{"compound": "La3Cu2Sn3", "space_group": "Cmcm", "method": "r2SCAN meta-GGA", "remark": "the magnetic order is undecided", "net magnetization [Bohr magnetons per atom]": 0.00}
{"compound": "tetragonal Ga2GeTe", "space_group": "P-4m2", "method": "r2SCAN+rVV10", "net magnetization [Bohr magnetons per atom]": 0.00}
{"compound": "gallite (CuGaS2)", "method": "B3LYP", "net magnetization [Bohr magnetons per atom]": 0.00}
{"compound": "orthorhombic Hf7B4C4", "space_group": "Immm", "method": "r2SCAN meta-GGA", "net magnetization [Bohr magnetons per atom]": 0.00}
{"compound": "rhombohedral KTi4Se8", "space_group": "R-3m", "method": "r2SCAN+rVV10", "net magnetization [Bohr magnetons per atom]": 0.04}
{"compound": "rhombohedral Ce6PaO12", "space_group": "R-3", "method": "r2SCAN meta-GGA", "remark": "the magnetic order is undecided", "net magnetization [Bohr magnetons per atom]": 0.26}
{"compound": "monoclinic Cu2Al2Te3S", "space_group": "C2", "method": "r2SCAN+rVV10", "net magnetization [Bohr magnetons per atom]": 0.00}
{"compound": "monoclinic Cu2In2SeS3", "space_group": "C2", "method": "r2SCAN meta-GGA", "net magnetization [Bohr magnetons per atom]": 0.00}